RPBE gives a (1 1 2)-oriented NiZn3 surface (I4/mmm) (remark: relaxed again to a volume 8% larger than its try's) a ΔE_H (RPBE) of -0.05 eV, an energy of adsorption of OH (GGA-RPBE) of 0.12 eV and a H adsorption energy minus OH adsorption energy (RPBE) of -0.18 eV.

RPBE gives a (0 0 1)-oriented SrRuO4 surface (I41/a) (remark: relaxed again to a volume 10% larger than its try's) a ΔE_H (RPBE) of -0.81 eV, a ΔE_S (RPBE) of -0.05 eV and a RPBE adsorption energy of H relative to that of S of -0.76 eV.

RPBE predicts that a (1 1 0)-oriented Zr3Ge surface (P42/n) has a ΔE_H (RPBE) of -0.76 eV.

RPBE predicts that the (100) surface of Li3Cu7P4 (C2/m) has a ΔE_H (RPBE) of -0.091 eV.